DFT results

compound & space group & case & theory & remark & result \\
\hline
CH3CH2I* → CH2CH2I* + H* on Ir(111) with 1.9 hfac ligands per nm² preadsorbed & - & 1.61 nm² cell, hfac: hexafluoroacetylacetonate & harmonic transition-state theory on rev-vdW-DF2 & this method missed its lab check on clean surfaces' barriers & base-10 logarithm of the forward reaction rate constant in s⁻¹ at 200 °C 5.0; base-10 logarithm of the forward reaction rate constant in s⁻¹ at 300 °C 6.3; base-10 logarithm of the forward reaction rate constant in s⁻¹ at 400 °C 7.1; base-10 logarithm of the per-site reverse rate constant in s⁻¹ at 300 °C and unit coverages 6.3 \\
non-crystalline In-Ga oxide of metal composition In:Ga = 3:1 & - & O atom (bonded to 3 In and 1 Ga at 1.98 to 2.26 Å), defect-free, melt-quenched sample 6 & HSE06 on r²SCAN geometries & such values missed their lab check; a learned potential made the glass & electric quadrupole coupling constant C_Q of the O-17 nucleus -2.55 MHz \\
intermetallic NiAl & #221 & randomly distributed F_Ni substitutional defects, 12% of Ni sites, equivalent to 6.1 per 100 total lattice sites, no thermal vibrations, isotropic average & LDA + Kubo-Greenwood on PBEsol geometries & many defects may have changed form on relaxing & residual resistivity ρ_0 58.4 μΩ·cm; specific residual resistivity of the defects ρ_0/c 9.5 μΩ cm per % of sites \\
Sn-O scission by HOAc (aqueous, SnO2 modeled as the cluster Sn(OH)3-OSn(OH)3) & - & explicit solvation by 3 further H2O, 1 mol dm⁻³ etchant, mechanism in which the metal first coordinates the new ligand & PBE0-D3(BJ)/SMD//B3LYP-D4 & this method missed its lab check; the change with temperature is unreliable; the metal has fewer neighbors than in many solids, so may react far more easily than its film; the metal may hold too few waters; ωB97M-V's barriers on metals are below measured ones; forms with a further bridge, which can be much lower, were left out & log10 of the pseudo-first-order Eyring rate constant per bond in s⁻¹ at 80 °C and 1 mol/L etchant 6.1 \\
the reaction (CH3)2NNH2* → N(CH3)2* + NH2* on Ru(0001) precovered with 1.3 dmbd per nm² & - & 1.59 nm² cell, dmbd: 2,3-dimethylbutadiene & optB88-vdW//rev-vdW-DF2 & the same calculation in rev-vdW-DF2 missed its lab check on clean surfaces' barriers; any barrier to entering the layer is left out & apparent activation energy relative to the gas-phase reactant -1.13 eV \\
bond-switch-generated a-SiO2 of normal density & - & reaction Si-O + HBr → Si-Br + H-O of one molecule with one Si-O bond, at one Si–O–Si linkage of 133°, 1.63 Å breaking bond selected for a low-energy final state, target Si bonded to 4 O, leaving O to 2 Si & transition-state theory on r²SCAN+rVV10 & not checked against measurements; the glass is a bond-switching model; rough, as the saddle's unstable mode wasn't resolved; no tunnelling or back reaction & base-10 logarithm of the ZPE-inclusive rate prefactor in s⁻¹ at 25 °C 11.2; log₁₀ k (k in s⁻¹, from the reactant complex, 400 °C) 3.2; log₁₀ of the pseudo-first-order rate constant per bond in s⁻¹, in equilibrium with gas at 1 bar and 400 °C -0.3; base-10 logarithm of the ZPE-inclusive rate prefactor in s⁻¹ at 400 °C 11.4; log₁₀ k (k in s⁻¹, from the reactant complex, 900 °C) 6.7; log₁₀ of the pseudo-first-order rate constant per bond in s⁻¹, in equilibrium with gas at 1 bar and 900 °C 2.1 \\
HfO2:(Y,V) in the polar Pca2₁ phase, on 6.25% and 6.25% of cation sites respectively & - & zero stress, single Hf28Y2V2O64 SQS, homogeneous polarization switching via the tetragonal phase & r2SCAN & not checked against measurements; the tetragonal structure is distorted & ferroelectric switching energy barrier 21.9 meV per formula unit; energy difference between the reversed and initial states at fixed dopant positions -6.0 meV per formula unit; switched charge density along c divided by two (P_s) 39.8 μC/cm2 \\
aqueous conversion of [Mn(C2H3O2)2(H2O)3] (distorted octahedral, sextet, ligand bound by 3 carboxyl O) to [Mn(C2H3O2)2(H2O)4] (octahedral, sextet, ligand bound by 2 carboxyl O) & - & balanced by liquid water; ligand, in any protonation state: acetate & LC-ωPBE-D3(BJ)/SMD//B3LYP-D4 with no outer waters & not checked against measurements & Gibbs energy change under standard-state conditions at 25 °C 9.2 kJ/mol \\
h-BN & #194 & C replacing N (C_N), N↑ − N↓ equivalent to 0 μB at q = +1 and 1 μB at q = 0 & HSE06 & - & ε(0/+1) − E_v 0.07 eV; E_c − ε(0/+1) 5.47 eV \\
hydroxylated bixbyite In2O3(111) (3.4 bridging OH nm⁻²) & - & reaction O-H* + SiH3(NiPr2) → O-SiH3* + HNiPr2 (first ligand exchange), surface supercell of 1.78 nm² & HSE06-D3(BJ)//r²SCAN+rVV10 & not checked against measurements & binding energy before reaction (negative if bound) -1.10 eV; overall reaction energy, from separated reactants to separated products -0.07 eV; energy change from the separated reactants to the separated products, at the energetically preferred site found -0.99 eV; reaction energy ΔE, separated reactants → adsorbed products (before desorption) -1.39 eV; energy required to desorb the gaseous product 1.32 eV \\
titanium silicide TiSi2 & #70 & unsupported (010) film with a thickness of 3.09 nm, made, axes a, b, c in order of increasing length, 45 layers of atoms, two Si-terminated surfaces each truncated 0.72 Å above the next Ti layer, T = 300 K, J ∥ [100], using atomic-sphere projection weights & r2SCAN & - & G_layer/G_total (ballistic, layer 19 from the top, Si) 0.5 %; G_layer/G_total (ballistic, layer 20 from the top, Ti) 5.0 %; G_layer/G_total (ballistic, layer 21 from the top, Si) 0.6 %; G_layer/G_total (ballistic, layer 22 from the top, Si) 0.6 %; G_layer/G_total (ballistic, layer 23 from the top, Ti) 4.9 %; G_layer/G_total (ballistic, layer 24 from the top, Si) 0.5 % \\
non-crystalline Ga-Zn oxide of metal composition Ga:Zn = 5:1 & - & O atom (bonded to 4 Ga; to 3 Ga without the defect; 2.94 Å from the defect) at an O vacancy with one H 2.9 Å away (charge -1; as H on metal; the missing O was bonded to 3 Ga; the metals nearest to the vacant site are Ga at 1.6 Å, Ga at 1.6 Å, Ga at 2.1 Å, Ga at 3.4 Å and Ga at 3.4 Å) & HSE06 on r²SCAN geometries & such values missed their lab check; a learned potential made the glass; metals trap two of the electrons; the sign means little, as η is near 1 & electric quadrupole coupling constant C_Q of the O-17 nucleus 2.57 MHz \\